Simulation summary

crystal & symmetry & system & theory & remark & result \\
\hline
alpha-BiLi & - & - & LDA & - & density of states within about 0.2 eV of the Fermi level 0.312 states/eV per atom; mean Fermi velocity 13.46 10⁵ m/s \\
hexagonal NiSe & - & - & LDA & - & density of states within about 0.2 eV of the Fermi level 0.607 states/eV per atom; mean Fermi velocity 4.343 10⁵ m/s \\
HfSeTe & - & sheet & PBEsol & - & density of states within about 0.2 eV of the Fermi level 0.178 states/eV per atom \\
GaZnFe₆ & P2/m & - & LDA & - & density of states within about 0.2 eV of the Fermi level 0.636 states/eV per atom; spin polarisation near the Fermi level -11.79 %; largest spin moment on one atom 2.423 μB \\
BiFeCaPbO₆ & F-43m & - & AM05+U & doubtful & density of states within about 0.2 eV of the Fermi level 0.221 states/eV per atom; spin polarisation near the Fermi level 20.45 % \\
rock-salt InTe & - & - & r²SCAN+D3(BJ)-ATM+SOC & - & density of states within about 0.2 eV of the Fermi level 0.467 states/eV per atom \\
B₂NAs & R3m & - & PBE & - & density of states within about 0.2 eV of the Fermi level 0.048 states/eV per atom \\
LaAu3InAl & P2/m & - & r²SCAN & - & density of states within about 0.2 eV of the Fermi level 0.426 states/eV per atom \\
MoTiH & Cm & -2% uniaxial deformation along [001] & PBE & - & density of states within about 0.2 eV of the Fermi level 0.715 states/eV per atom; mean Fermi velocity 3.592 10⁵ m/s \\
ordered Hf₀.₄Ti₀.₆N & R-3m & ε_biax = +2% in the (0001) plane & PBE & - & density of states within about 0.2 eV of the Fermi level 0.407 states/eV per atom; energy relative to the unstrained cell 11.91 meV/atom; mean in-plane stress, positive in tension 9.141 GPa \\
In₃NAs₂ & P3m1 & - & PBEsol & - & density of states within about 0.2 eV of the Fermi level 0.132 states/eV per atom \\
NbWS₃Se & - & 2D sheet, in-plane uniaxial ε = -0.75%, ⊥ shortest lattice translation & LDA & - & density of states within about 0.2 eV of the Fermi level 0.533 states/eV per atom \\
HfGeN₂ & P4/mmm & - & LDA & - & density of states within about 0.2 eV of the Fermi level 0.369 states/eV per atom; mean Fermi velocity 7.343 10⁵ m/s \\
PtAs2O6 & P-31m & - & LDA & - & density of states within about 0.2 eV of the Fermi level 0.366 states/eV per atom \\
GeWO5 & Amm2 & - & LDA & - & density of states within about 0.2 eV of the Fermi level 0.123 states/eV per atom \\
TaWTe4 & - & sheet & MS2 & - & density of states within about 0.2 eV of the Fermi level 0.634 states/eV per atom \\
ordered Hf₀.₅Ti₀.₅Si₂ & Amm2 & +3.6% [010]/[100] shear strain & PBEsol & - & density of states within about 0.2 eV of the Fermi level 0.250 states/eV per atom \\
Pd2NiGa & Pmm2 & - & PBE & - & density of states within about 0.2 eV of the Fermi level 0.717 states/eV per atom; mean Fermi velocity 2.805 10⁵ m/s \\
TiNb₄CN₄ & R3m & at 2.5 GPa & LDA & - & density of states within about 0.2 eV of the Fermi level 0.440 states/eV per atom \\
FeB-type TiSi & Pnma & +3.6% biaxial strain in the (001) plane & PBEsol & doubtful & density of states within about 0.2 eV of the Fermi level 0.315 states/eV per atom \\
InPbTe2 & P4/mmm & - & revPBE+D3(BJ) & - & density of states within about 0.2 eV of the Fermi level 0.401 states/eV per atom; mean Fermi velocity 5.701 10⁵ m/s \\
V₂TaN₃ & P-6m2 & lattice fixed to that of TaNb₂N₃ & r²SCAN & doubtful & density of states within about 0.2 eV of the Fermi level 0.106 states/eV per atom \\
InTi₂C & P6₃/mmc & - & PBE & - & density of states within about 0.2 eV of the Fermi level 0.308 states/eV per atom \\
RuReTa₂ & Fm-3m & - & MS2 & - & density of states within about 0.2 eV of the Fermi level 0.618 states/eV per atom; mean Fermi velocity 4.711 10⁵ m/s \\
Ge2Ti2Te5 & P-3m1 & +3% uniaxial strain along [11-20], other dimensions held & rev-vdW-DF2 & - & density of states within about 0.2 eV of the Fermi level 0.769 states/eV per atom; energy relative to the unstrained cell 5.544 meV/atom; uniaxial stress, positive in tension 2.216 GPa \\
C54 TiGe₂ & - & - & PBE & - & density of states within about 0.2 eV of the Fermi level 0.372 states/eV per atom \\
Ti₃WHfC₅ & R3m & ε_biax = -1.5% in the (0001) plane & WC & - & density of states within about 0.2 eV of the Fermi level 0.216 states/eV per atom \\
SrNaIn2 & Fm-3m & -1.6% uniaxial strain along [110] & WC & - & density of states within about 0.2 eV of the Fermi level 0.521 states/eV per atom; mean Fermi velocity 7.885 10⁵ m/s \\
PbGe9 & Imm2 & -1.5% uniaxial strain along [100] & PBE & - & density of states within about 0.2 eV of the Fermi level 0.077 states/eV per atom; energy relative to the unstrained cell 1.588 meV/atom; uniaxial stress, positive in tension -1.300 GPa \\
Ge₃C₂ & Imm2 & - & rev-vdW-DF2 & - & density of states within about 0.2 eV of the Fermi level 0.156 states/eV per atom \\
fcc Ta & - & - & r²SCAN & - & density of states within about 0.2 eV of the Fermi level 1.100 states/eV per atom; mean Fermi velocity 5.860 10⁵ m/s \\
NaMoO3 & Pm-3m & - & PBEsol & doubtful & density of states within about 0.2 eV of the Fermi level 0.198 states/eV per atom \\